We ran DFT (r2SCAN) on YbH₂P₂O₇ (C2/c, monoclinic) and found that its field gradient Vzz (H) is 2.32 ×10²¹ V/m², its field gradient's asymmetry (H) is 0.13, its quadrupole coupling size (H) is 0.161 MHz, its highest NQR line (H) is 0.126 MHz, its field gradient Vzz (P) is -5.90 ×10²¹ V/m² and its field gradient's asymmetry (P) is 0.75. We ran DFT (r2SCAN) on TlIn3F10 (Pmma) and found that its field gradient Vzz (Tl) is -7.43 ×10²¹ V/m² and its field gradient's asymmetry (Tl) is 0.71. We ran DFT (r2SCAN) on PdAgSn₂ (P-3m1, trigonal) and found that its field gradient Vzz (Pd) is -4.18 ×10²¹ V/m², its field gradient's asymmetry (Pd) is 0.00, its quadrupole coupling size (Pd) is 66.8 MHz, its highest NQR line (Pd) is 20.0 MHz, its field gradient Vzz (Ag) is -8.77 ×10²¹ V/m² and its field gradient's asymmetry (Ag) is 0.00. When Ag₇Se₂S₂ (Cm, monoclinic) is calculated with DFT (r2SCAN), the field gradient Vzz (S) is 3.31 ×10²¹ V/m², the field gradient's asymmetry (S) is 0.82, the quadrupole coupling size (S) is 5.55 MHz and the highest NQR line (S) is 3.07 MHz. When Sr2MgRh4Ge3 (P-4m2) is calculated with DFT (r2SCAN), the field gradient Vzz (Sr) is 1.71 ×10²¹ V/m², the field gradient's asymmetry (Sr) is 0.69, the quadrupole coupling size (Sr) is 12.6 MHz, the highest NQR line (Sr) is 2.02 MHz, the field gradient Vzz (Mg) is 0.47 ×10²¹ V/m² and the field gradient's asymmetry (Mg) is 0.00. We ran DFT (r2SCAN) on Ac₂O₂Se (P-3m1, trigonal) and found that its field gradient Vzz (Ac) is -3.95 ×10²¹ V/m², its field gradient's asymmetry (Ac) is 0.00, its field gradient Vzz (O) is -1.28 ×10²¹ V/m², its field gradient's asymmetry (O) is 0.00, its quadrupole coupling size (O) is 0.795 MHz and its highest NQR line (O) is 0.239 MHz. When FrK₂Ag₃Bi₂ (R-3m, rhombohedral) is calculated with r2SCAN+rVV10, the field gradient Vzz (Ag) is -16.6 ×10²¹ V/m², the field gradient's asymmetry (Ag) is 0.09, the field gradient Vzz (Bi) is 21.2 ×10²¹ V/m², the field gradient's asymmetry (Bi) is 0.00, the quadrupole coupling size (Bi) is 216 MHz and the highest NQR line (Bi) is 36.0 MHz. We ran DFT (r2SCAN) on molybdomenite (lead(II) selenite) and found that its field gradient Vzz (Pb) is -7.11 ×10²¹ V/m², its field gradient's asymmetry (Pb) is 0.57, its field gradient Vzz (Se) is -35.0 ×10²¹ V/m² and its field gradient's asymmetry (Se) is 0.11. We ran r2SCAN+U on RbNaUCl₆ (P-31c, trigonal) and found that its field gradient Vzz (Rb) is -0.87 ×10²¹ V/m², its field gradient's asymmetry (Rb) is 0.00, its quadrupole coupling size (Rb) is 2.82 MHz, its highest NQR line (Rb) is 1.41 MHz, its field gradient Vzz (Na) is 0.085 ×10²¹ V/m² and its field gradient's asymmetry (Na) is 0.00. We ran DFT (r2SCAN) on LaNiRhP₂ (P4/nmm, tetragonal) and found that its field gradient Vzz (La) is -2.37 ×10²¹ V/m², its field gradient's asymmetry (La) is 0.00, its quadrupole coupling size (La) is 11.8 MHz, its highest NQR line (La) is 2.53 MHz, its field gradient Vzz (Ni) is 0.28 ×10²¹ V/m² and its field gradient's asymmetry (Ni) is 0.00. We ran DFT (r2SCAN) on CsCN₅ (P2₁/c, monoclinic) and found that its field gradient Vzz (Cs) is -3.69 ×10²¹ V/m², its field gradient's asymmetry (Cs) is 0.95, its quadrupole coupling size (Cs) is 0.306 MHz, its highest NQR line (Cs) is 0.059 MHz, its field gradient Vzz (C) is 0.63 ×10²¹ V/m² and its field gradient's asymmetry (C) is 1. When Sr₃Pd₂Sn₉ (Immm, orthorhombic) is calculated with DFT (r2SCAN), the field gradient Vzz (Pd) is 0.82 ×10²¹ V/m², the field gradient's asymmetry (Pd) is 0.13, the quadrupole coupling size (Pd) is 13.1 MHz and the highest NQR line (Pd) is 3.92 MHz. When GaPTeSe₃ (P1, triclinic) is calculated with r2SCAN+rVV10, the field gradient Vzz (Ga) is 2.63 ×10²¹ V/m², the field gradient's asymmetry (Ga) is 0.49, the quadrupole coupling size (Ga) is 10.9 MHz, the highest NQR line (Ga) is 5.65 MHz, the field gradient Vzz (P) is -1.45 ×10²¹ V/m² and the field gradient's asymmetry (P) is 0.35. When LiGdW2O8 (P-1) is calculated with DFT (r2SCAN), the field gradient Vzz (Li) is -0.23 ×10²¹ V/m², the field gradient's asymmetry (Li) is 0.67, the quadrupole coupling size (Li) is 0.219 MHz, the highest NQR line (Li) is 0.117 MHz, the field gradient Vzz (Gd) is -6.60 ×10²¹ V/m² and the field gradient's asymmetry (Gd) is 0.73. We ran DFT (r2SCAN) on CrFeAl (I4mm, tetragonal) and found that its field gradient Vzz (Cr) is -2.11 ×10²¹ V/m², its field gradient's asymmetry (Cr) is 0.60, its quadrupole coupling size (Cr) is 7.65 MHz, its highest NQR line (Cr) is 4.05 MHz, its field gradient Vzz (Fe) is -3.58 ×10²¹ V/m² and its field gradient's asymmetry (Fe) is 0.45. We ran DFT (r2SCAN) on La₂Ru₃PtGe₄ (P-4m2, tetragonal) and found that its field gradient Vzz (La) is -11.4 ×10²¹ V/m², its field gradient's asymmetry (La) is 0.04, its quadrupole coupling size (La) is 56.9 MHz and its highest NQR line (La) is 12.2 MHz. When BaPd4Ga6 (P-6m2) is calculated with DFT (r2SCAN), the field gradient Vzz (Ba) is -5.01 ×10²¹ V/m², the field gradient's asymmetry (Ba) is 0.00, the quadrupole coupling size (Ba) is 28.6 MHz and the highest NQR line (Ba) is 14.3 MHz. We ran DFT (r2SCAN) on MgPd2In (Cmcm) and found that its field gradient Vzz (Mg) is -0.19 ×10²¹ V/m², its field gradient's asymmetry (Mg) is 0.27, its quadrupole coupling size (Mg) is 0.898 MHz, its highest NQR line (Mg) is 0.266 MHz, its field gradient Vzz (Pd) is -1.23 ×10²¹ V/m² and its field gradient's asymmetry (Pd) is 1. We ran r2SCAN+rVV10 on Rb₃CeSc₃Se₈ (R-3m, rhombohedral) and found that its field gradient Vzz (Sc) is -0.34 ×10²¹ V/m², its field gradient's asymmetry (Sc) is 0.90, its quadrupole coupling size (Sc) is 1.81 MHz and its highest NQR line (Sc) is 0.355 MHz. We ran DFT (r2SCAN) on Ti₃Mn₃GeSi₂ (P-62m, hexagonal) and found that its field gradient Vzz (Ti) is 0.94 ×10²¹ V/m², its field gradient's asymmetry (Ti) is 0.59, its quadrupole coupling size (Ti) is 5.61 MHz, its highest NQR line (Ti) is 1.16 MHz, its field gradient Vzz (Mn) is 1.51 ×10²¹ V/m² and its field gradient's asymmetry (Mn) is 0.10. We ran DFT (r2SCAN) on V₂Mo₃Ru (I4₁/amd, tetragonal) and found that its field gradient Vzz (V) is 0.20 ×10²¹ V/m², its field gradient's asymmetry (V) is 0.71, its quadrupole coupling size (V) is 0.257 MHz, its highest NQR line (V) is 0.052 MHz, its field gradient Vzz (Ru) is 3.00 ×10²¹ V/m² and its field gradient's asymmetry (Ru) is 0.00. We ran DFT (r2SCAN) on Mg₂PtAl₆ (P-3m1, trigonal) and found that its field gradient Vzz (Mg) is 0.66 ×10²¹ V/m², its field gradient's asymmetry (Mg) is 0.00, its quadrupole coupling size (Mg) is 3.16 MHz, its highest NQR line (Mg) is 0.948 MHz, its field gradient Vzz (Al) is 1.12 ×10²¹ V/m² and its field gradient's asymmetry (Al) is 0.57. We ran DFT (r2SCAN) on Mg₃PtSn (C2/m, monoclinic) and found that its field gradient Vzz (Sn) is -6.68 ×10²¹ V/m² and its field gradient's asymmetry (Sn) is 0.90. When ZrPtZn₂ (Cmcm, orthorhombic) is calculated with DFT (r2SCAN), the field gradient Vzz (Zr) is 7.19 ×10²¹ V/m², the field gradient's asymmetry (Zr) is 0.56, the quadrupole coupling size (Zr) is 30.6 MHz, the highest NQR line (Zr) is 8.71 MHz, the field gradient Vzz (Zn) is 2.83 ×10²¹ V/m² and the field gradient's asymmetry (Zn) is 0.73. We ran r2SCAN+rVV10 on CsNa₃Pb₄Cl₁₂ (Im-3, cubic) and found that its field gradient Vzz (Cs) is 0.00 ×10²¹ V/m², its field gradient Vzz (Na) is 1.73 ×10²¹ V/m², its field gradient's asymmetry (Na) is 0.16, its quadrupole coupling size (Na) is 4.34 MHz, its highest NQR line (Na) is 2.18 MHz and its field gradient Vzz (Pb) is 0.36 ×10²¹ V/m². We ran DFT (r2SCAN) on MgPd₂Zn₂ (P4/mbm, tetragonal) and found that its field gradient Vzz (Mg) is 2.09 ×10²¹ V/m², its field gradient's asymmetry (Mg) is 0.00, its quadrupole coupling size (Mg) is 10.1 MHz, its highest NQR line (Mg) is 3.02 MHz, its field gradient Vzz (Pd) is 5.07 ×10²¹ V/m² and its field gradient's asymmetry (Pd) is 0.57. When Y₂ZnTe (R-3m, rhombohedral) is calculated with r2SCAN+rVV10, the field gradient Vzz (Te) is 4.06 ×10²¹ V/m² and the field gradient's asymmetry (Te) is 0.00. When Tl₂TeSe₄ (C2/m, monoclinic) is calculated with r2SCAN+rVV10, the field gradient Vzz (Tl) is -5.70 ×10²¹ V/m², the field gradient's asymmetry (Tl) is 0.04, the field gradient Vzz (Te) is -99.5 ×10²¹ V/m², the field gradient's asymmetry (Te) is 0.01, the field gradient Vzz (Se) is 45.5 ×10²¹ V/m² and the field gradient's asymmetry (Se) is 0.73. When Ag₂BiGeS₄ (Pmn2₁, orthorhombic) is calculated with r2SCAN+rVV10, the field gradient Vzz (Ag) is 8.26 ×10²¹ V/m², the field gradient's asymmetry (Ag) is 0.43, the field gradient Vzz (Bi) is -104 ×10²¹ V/m², the field gradient's asymmetry (Bi) is 0.30, the quadrupole coupling size (Bi) is 1064 MHz and the highest NQR line (Bi) is 176 MHz. We ran DFT (r2SCAN) on Gd₃SbO₃ (C2/m, monoclinic) and found that its field gradient Vzz (Sb) is 3.22 ×10²¹ V/m², its field gradient's asymmetry (Sb) is 0.80, its quadrupole coupling size (Sb) is 42.3 MHz and its highest NQR line (Sb) is 11.6 MHz. We ran DFT (r2SCAN) on Zr2TiIr2In3 (Amm2) and found that its field gradient Vzz (Zr) is 10.7 ×10²¹ V/m², its field gradient's asymmetry (Zr) is 0.36, its quadrupole coupling size (Zr) is 45.4 MHz, its highest NQR line (Zr) is 13.3 MHz, its field gradient Vzz (Ti) is 5.07 ×10²¹ V/m² and its field gradient's asymmetry (Ti) is 0.42. We ran r2SCAN+rVV10 on C12H16N6NiO2S2 (P-1) and found that its field gradient Vzz (Ni) is 4.28 ×10²¹ V/m², its field gradient's asymmetry (Ni) is 0.46, its quadrupole coupling size (Ni) is 16.8 MHz, its highest NQR line (Ni) is 8.69 MHz, its field gradient Vzz (O) is -14.0 ×10²¹ V/m² and its field gradient's asymmetry (O) is 0.64.